Calculated properties

We ran r2SCAN on r2SCAN+rVV10 geometries on a surface O atom (bonded to 3 Hf, and to Hf of the adsorbate; 1.0 Å below the adsorbate-free surface's top heavy atom) beside the adsorbed product of the step O-H* + O-Hf(NEtMe)3* → (O)2Hf(NEtMe)2* + HNEtMe (earlier: Hf(NEtMe)4 binds at O-H and loses NEtMe as HNEtMe) on hydroxylated m-HfO2(-111) slab with 2.3 singly coordinated and 2.3 bridge-bonded OH groups per nm² of surface (coverage 0.76 × 10¹⁴ cm⁻²) (remark: the product may have lower forms) and found that its ground-state partial charge on O from Bader analysis is -1.36 e and its Bader charge on O in the core-hole state, including the charge of the hole is -0.83 e.
When a surface N atom (bonded to 4 Ga; 0.8 Å below the surface's top heavy atom; N-Ga 1.88 to 1.99 Å; one of 9 alike) of GaN(0001), with H on three in four of the top Ga atoms is calculated with HSE06 ΔSCF on r2SCAN+rVV10 geometries (remark: its lab check passed, but had no case like this; the slab has an unscreened polarization field), the N 1s CEBE (vs. vacuum, calibrated to one measured line) is 402.91 eV.
We ran DFT-r2SCAN on a Ga atom (bonded to 4 O; 3.73 Å from the defect) at interstitial H (charge -1; as H on metal; nearest metals In at 1.8 Å, In at 2.0 Å, Ga at 2.8 Å, In at 3.0 Å and Ga at 3.7 Å) in amorphous In-Ga oxide (In:Ga = 3:1) (remark: such values missed their lab check; a learned potential made the glass; usually not the lowest form at this charge) and found that its NQCC C_Q for Ga-71 is -14.6 MHz and its electric field gradient asymmetry parameter is 0.26.
We ran DFT-r2SCAN on La on Zr's site in a stack of orthorhombic Hf0.5Zr0.5O2 between W(001) electrodes with 6.0 more O per nm² (at interface 1, 2.7 Å from the electrode's outer plane, bonded to 7 O, 7.5×10¹³ per cm²) (remark: one site in one model; includes a wider rearrangement of the stack; not checked against measurements) and found that its E^f(EF = EF,electrode) with μ_La from dhcp La and μ_Zr from hcp Zr is -0.85 eV.
When an O vacancy (charge +1; the missing O was bonded to 2 Ga and 1 Zn; nearest metals Ga at 1.8 Å, Ga at 1.8 Å, Zn at 2.7 Å, Ga at 3.5 Å and Zn at 3.5 Å) in In-Ga-Zn oxide (amorphous, 2:3:1 metal atomic ratio) is calculated with DFT-r2SCAN (remark: not checked against measurements; a learned potential made the glass; this form is never the stable one in HSE06), the square root of the second central moment of the full EPR spectrum due to In, Ga and H hyperfine interactions is 41.0 mT, the RMS field spread σB of the whole In, Ga and H EPR hyperfine pattern about its center of gravity (largest single-nucleus contribution excluded) is 24.5 mT and the spin-density participation ratio normalised to a cell of about 170 atoms is 0.043.
When the reaction O-H* + Ru(tmm)(CO)3 → O-Ru(CO)3(tmm·H)* (Ru(tmm)(CO)3 = tricarbonyl(trimethylenemethane)ruthenium) at a full inhibitor layer of butyltrihydroxysilane (bound by Si(nBu)(OH)3 → SiC4H11O3* + H*; 2.8 per nm²), less one molecule per cell, on methyl-functionalized amorphous SiO2 (model of SiOCH) with 2.8 Si-CH3/nm² and 1.4 OH/nm² (1.45 nm² surface unit cell, gas-phase pressure of 10 Pa) is calculated with transition-state theory on ωB97M-V//r2SCAN+rVV10 (remark: not checked against measurements; a higher saddle may lie on the way; a surface atom is drawn up, over an unknown barrier; an unconfirmed saddle; one patch of a glass that a learned potential made; the slab may have a lower form; with estimated vibrations), the Ea(from adsorbed state, 250 °C) in the Arrhenius rate law is 1.92 eV, the log10(k/s⁻¹) from the adsorbed state at 250 °C is -5.5, the log10 of the reverse rate constant in s⁻¹ at 250 °C is -0.3 and the log10(forward TOF / s⁻¹) at 250 °C, without the back reaction is -11.7.
We ran ωB97M-V//ωB97X-D3(BJ) on gaseous PtOCl2 (name: dichlorooxoplatinum) (remark: a ground state's spin is unsure) and found that its GS spin multiplicity is 3.
When Si2Cl6 on a hydroxylated hexagonal La2O3(0001) slab with 10.0 surface OH per nm² (non-dissociative adsorption, θ = 0.83 nm⁻²) is calculated with HSE06-D3//r2SCAN+rVV10 (remark: not checked against measurements; one of several forms of this termination; the surface is metastable, as it has a lower form; at best metastable, as a reacted form is lower in r2SCAN+rVV10; a bond of the surface opens), the E_ads (negative for stable adsorption) is -3.12 eV.
We ran PBEsol (partly with r2SCAN force constants) + T-matrix and Boltzmann transport on Sb replacing Al (Sb_Al) in B3 AlP (1×10²⁰ cm⁻³ of defects in the +2 charge state, neglecting phonon-carrier scattering) (remark: the same calculation in r2SCAN missed its lab check on dopants that give free carriers; the defect's scattering is probably a little low) and found that its lattice thermal conductivity at 300 K with defect scattering from force-constant changes only is 69.0 W m⁻¹ K⁻¹.
We ran r2SCAN with a full core hole on an O atom (neighbours Zn at 1.83 Å (which has 3 O), In at 2.06 Å (5 O), In at 2.17 Å (6 O)) in amorphous In-Ga-Zn oxide (In:Ga:Zn = 2:1:1) (defect-free, quenched sample 1, 1 eV broadening, energy scale calibrated to ZnO's measured peak) (remark: such values missed their lab check; a learned potential made the glass) and found that its X-ray absorption onset E_onset at the O K edge (0.25 Mb criterion) is 531.36 eV, its center of gravity of the O K-edge absorption from 528 to 548 eV is 538.69 eV, its O K-edge XAS peak position (1st of 3 peaks) is 533.3 eV, its E_peak (O K-edge XAS, 2nd of 3 peaks) is 538.3 eV and its O K-edge absorption peak energy (3rd of 3 peaks) is 541.8 eV.
We ran LAK on r2SCAN geometries on an O atom (bonded to 1 In, 2 Ga and 1 Zn; 3.55 Å from the defect) at interstitial H (charge -1; as H on metal; nearest metals Zn at 1.7 Å, Ga at 1.8 Å, Zn at 2.7 Å, Ga at 2.9 Å and Zn at 3.0 Å) in InGaZnO4 (amorphous) (remark: such values missed their lab check; a learned potential made the glass; usually not the lowest form at this charge) and found that its electric quadrupole coupling constant C_Q of the O-17 nucleus is 1.02 MHz.
We ran DFT-r2SCAN on an In atom (bonded to 6 O; 3.84 Å from the defect) at an O vacancy holding one H (charge -1; as H on metal; the missing O was bonded to 1 In, 2 Ga and 1 Zn; nearest metals Ga at 1.8 Å, In at 2.0 Å, In at 2.2 Å, Zn at 2.5 Å and In at 3.2 Å) in In-Ga-Zn oxide (amorphous, 1:2:1 metal atomic ratio) (remark: not checked against measurements; a learned potential made the glass; the structure isn't a minimum in HSE06; metals trap two of the electrons, and in HSE06 such forms are almost never as stable as charge +1; without the cell's charged background, about 0.2 eV higher per unit of positive charge; with the core hole its sign may differ) and found that its initial-state contribution to the In 1s binding energy shift from the average over In atoms in the defect-free film is -0.44 eV and its initial-state contribution to the In 1s binding energy shift, referenced to the same atom with no defect present is 0.02 eV.
We ran binary-encounter-Bethe (BEB) theory on Hartree-Fock orbitals with an ωB97M-V threshold on gaseous C2F (name: fluoroethynyl radical) (remark: not checked against measurements) and found that its Maxwellian electron-impact ionization rate coefficient at Te = 2 eV is 5.6e-17 m³/s, its Maxwellian electron-impact ionization rate coefficient at Te = 3 eV is 5.7e-16 m³/s, its Maxwellian electron-impact ionization rate coefficient at Te = 5 eV is 4.3e-15 m³/s and its Maxwellian electron-impact ionization rate coefficient at Te = 10 eV is 2.5e-14 m³/s.
We ran DFT-r2SCAN on a vacant N site adjacent to B replacing Al (Va_N–B_Al) in 2H-AlN (in the q = +1 charge state) (remark: such values missed their lab check, which had only other elements) and found that its initial-state EB(defective) − EB(pristine) for Al 2p, averaged over 3 atoms 2.6 Å from the defect center is 0.79 eV, its defect-induced change in the 2p binding energy of one aluminum atom 2.8 Å from the center of the defect (initial-state model, relative to the perfect crystal) is 0.78 eV, its defect-induced change in the 2p binding energy of one aluminum atom 3.1 Å from the center of the defect (initial-state model, relative to the perfect crystal) is 0.72 eV, its initial-state EB(defective) − EB(pristine) for Al 2p, averaged over 2 atoms 3.5 Å from the defect center is 0.56 eV and its initial-state EB(defective) − EB(pristine) for Al 2p, averaged over 2 atoms 3.7 Å from the defect center is 0.62 eV.
When OH⁻-mediated Si–N bond breaking in the Si(NHSiH3)3-NH2 cluster model of silicon nitride in water (associative pathway, 3 additional explicit waters, etchant concentration 1 mol/L) is calculated with r2SCAN-D4/SMD//B3LYP-D4 (remark: this method missed its lab check; ωB97M-V's Si-N barriers are far below those from measured etch rates), the ΔG‡ at 25 °C (maximum rise in G from the reactants or any prior minimum) is 50.5 kJ/mol and the log10 of the Eyring rate constant per bond (s⁻¹) at 25 °C and 1 M etchant is 3.9.
When the reaction MoOF4 → MoF4* + O* at a full inhibitor layer of aniline (bound by aniline → C6H6N* + ½ H2; 2.6 per nm²) on clean Mo(110) (1.54 nm² periodic slab model) is calculated with optB88-vdW//r2SCAN+rVV10 (remark: not checked against measurements; an unconfirmed saddle), the ΔETS (vs. separated reactants) is -0.44 eV and the ETS(inhibited) − ETS(uninhibited), each at its best site is 3.12 eV.
We ran r2SCAN+rVV10 on the etch step (*Si)3SiCl + Cl2(g) → (*Si)2SiCl2 + *SiCl (Cl2 breaking the Si-Si back bond) on Si(111) with one H on each top Si atom (in-plane supercell area: 1.15 nm2) and found that its zero-point correction to the activation barrier from the adsorbed state is -0.01 eV, its zero-point energy correction to the transition-state energy, relative to the separated reactants is 0.00 eV and its ΔZPE_ads (before reaction) is 0.01 eV.
We ran ωB97M-V//ωB97X-D3(BJ) on gaseous NH2Cl (name: chloroamine) (remark: not checked against measurements) and found that its AIE is 9.52 eV, its adiabatic EA (anion relaxes to weakly associated fragments) is 1.43 eV and its negative-ion vertical detachment energy (ion made up of loosely held fragments) is 4.08 eV.
When an In atom (bonded to 5 O; 3.14 Å from the defect) at interstitial H (charge -1; as a hydroxyl; nearest metals Zn at 2.6 Å, In at 2.8 Å, In at 2.9 Å, In at 3.1 Å and In at 3.1 Å) in amorphous In-Ga-Zn oxide (In:Ga:Zn = 5:1:3) is calculated with HSE06 on r2SCAN geometries (remark: such values missed their lab check, which had only other elements; a learned potential made the glass; metals trap two of the electrons, and in HSE06 such forms are almost never as stable as charge +1; includes a lasting rearrangement of the glass), the ¹¹⁵In NMR quadrupolar coupling parameter C_Q is -197 MHz.
When a C atom (bonded to H, O and 2 C) of intact adsorbed iPrOH on bare (001) surface of C54-TiSi2 (coverage 0.64 × 10¹⁴ cm⁻²) is calculated with RPBE ΔSCF on r2SCAN+rVV10 geometries (remark: not checked against measurements; the thin slab distorts; the surface is metastable, as it has a lower form), the core-level C 1s binding-energy shift (relative to C bonded to H, O and 2 C in gaseous iPrOH, after adding the adsorbate-free surface's work function) is -1.05 eV.
We ran r2SCAN on r2SCAN+rVV10 geometries on a Cl atom (in Cl3Si; bonded to Si, and to Zr of the surface; one of 2 alike) of reacted SiCl4 (split into Cl3Si (on O and Zr) and Cl (on Zr)) on pristine (-111) facet of m-ZrO2 (coverage 0.75 × 10¹⁴ cm⁻²) (remark: other products may be lower) and found that its ground-state partial charge on Cl from Bader analysis is -0.73 e, its Bader charge on Cl in the core-hole state, including the charge of the hole is 0.01 e and its screening electrons gained by the adsorbate with the core hole (Bader count, which overstates charge transfer) is 0.17.
When gaseous TiMe(NMe2)3 is calculated with PBE0-D3(BJ), the interatomic distance between the central titanium atom and the carbon atom of the ligand is 2.110 Å, the interatomic distance between the central titanium atom and the nitrogen atom of the ligand is 1.887 Å, the intrinsic atomic orbital (IAO) charge of the central Ti atom is 1.32 e and the QTAIM charge on the central Ti is 2.06 e.
We ran PBEsol + Landauer transport on zinc impurity at the Σ5 (210)[001] symmetric tilt boundary in fcc copper (substitutional at Cu site, 1.17 solute atoms/nm²) (remark: the same calculation in r2SCAN missed its lab check on pure metals' clean boundaries; may not be converged) and found that its additional specific resistance due to the solute is -0.010 fΩ m², its Sharvin-corrected specific resistance is 0.129 fΩ m², its mean reflection coefficient for electrons is 13.0 % and its Landauer–Büttiker conductance per unit area is 1.008 ×10¹⁵ S/m².
When an O atom (neighbours Ga at 1.85 Å (which has 4 O), Zn at 1.96 Å (4 O), Zn at 2.06 Å (4 O), In at 2.27 Å (6 O); 2.86 Å from the defect) at an O vacancy (charge +2; the missing O was bonded to 1 In, 1 Ga and 2 Zn; nearest metals Zn at 2.4 Å, In at 2.4 Å, Zn at 2.6 Å, Ga at 2.8 Å and Ga at 3.6 Å) in In-Ga-Zn oxide (amorphous, 1:1:2 metal atomic ratio) (broadening = 1 eV, energy calibrated to expt. ZnO peak) is calculated with r2SCAN with half a core hole (remark: such values missed their lab check; a learned potential made the glass; includes a lasting rearrangement of the glass), the O K-edge XAS peak position (5th of 5 peaks) is 545.9 eV.
When an unsupported (001) slab of rutile GeO2 (space group P42/mnm) containing 13 cation layers (clean surface) is calculated with r2SCAN+rVV10 (remark: not checked against measurements), the γ_surf (mean of both faces) is 2.6 J m-2, the energy above the bulk P42/mnm rutile phase is 479.0 meV per cation and the vacuum-level difference ΔE_vac between the two sides (absolute value) is 0.00 eV.
When 1,3-diisopropylimidazol-2-ylidene adsorbed on clean Ru(0001) (1.01 nm² periodic slab model) is calculated with r2SCAN+rVV10 (remark: crowded by its periodic images), the minimum interatomic distance between N of the adsorbed molecule and Ru of the substrate surface is 2.07 Å, the minimum interatomic distance between C of the adsorbed molecule and Ru of the substrate surface is 2.13 Å, the largest C-N bond stretch on adsorption is 8 % and the sum of the Bader net atomic charges over the adsorbed molecule is -0.58 e.
We ran DFT (LDA) on polar Pca2₁ HfO2 containing Ba on 3.12% of cation sites together with compensating O-site vacancies on 1.56% of O sites ((111) film biaxially strained by +2%, one Hf31BaO63 SQS, P reversal in 32 f.u., lowest path found, path unconstrained) (remark: not checked against measurements) and found that its switching barrier Eb is 30.9 meV per formula unit.
When the reaction O-AlMeCl* + H2O → O-AlCl(OH)* + CH4 (co-reactant's ligand exchange; following O-H* + AlMe2Cl → O-AlMeCl* + CH4; the grafted Al is bonded to one O and two OH of the surface) on hydroxylated α-Al2O3(0001), with 15.3 bridging OH per nm² (1.37 nm² cell) is calculated with transition-state theory on RPBE//r2SCAN+rVV10 (remark: r2SCAN+rVV10 missed its lab check on barriers), the log10 of the reaction rate per free site in s⁻¹ from the gas at 1 Torr and 100 °C is -5.2, the log10 of the reaction rate per free site in s⁻¹ from the gas at 1 Torr and 200 °C is -3.7, the log10 of the reaction rate per free site in s⁻¹ from the gas at 1 Torr and 300 °C is -2.8, the log10 of the reaction rate per free site in s⁻¹ from the gas at 1 Torr and 400 °C is -2.1, the log₁₀ of the first-order rate constant for reaction from the adsorbed state, in s⁻¹, at 100 °C is 2.8 and the log₁₀ of the first-order rate constant for reaction from the adsorbed state, in s⁻¹, at 200 °C is 4.7.
We ran HSE06 on r2SCAN+rVV10 geometries on polar orthorhombic (Pca21) ZrO2 with Mn on 3.12% of the cation sites and compensating vacancies on 1.56% of the O sites (stress-free, one quasi-random Zr31MnO63 cell, lowest unconstrained path found for polarization reversal in 32 formula units) (remark: not checked against measurements) and found that its switching barrier Eb is 29.4 meV per formula unit.
When the gas-phase dissociation VO(OMe)3⁻ → VO(OMe)2 + OCH3⁻ is calculated with ωB97M-V//ωB97X-D3(BJ) (remark: not checked against measurements), the energy change on dissociation at 0 K is 3.56 eV.
When the gas-phase dissociation TaI3 → TaI2 + I is calculated with r2SCAN-D4//ωB97X-D3(BJ) (remark: not checked against measurements; a ground state's spin is unsure), the bond dissociation energy (BDE) at 0 K is 3.43 eV.
We ran harmonic transition-state theory on rev-vdW-DF2 on the elementary reaction Al(C2H5)3* → Al(C2H5)2* + C2H5* on the Al-terminated (001) surface of θ-phase CuAl2 with copper preadsorbed at 21.9 atoms/nm² (periodic surface cell of 1.46 square nanometres) (remark: this method missed its lab check on clean surfaces' barriers; the layer has a lower arrangement that the search missed; the surface itself rearranges; counts from the reactant's rearranged layer; the layer is metastable; may be too fast, as any rise to the separated fragments isn't counted) and found that its log10 of the reaction probability per incident gas molecule at 300 °C is 0.0.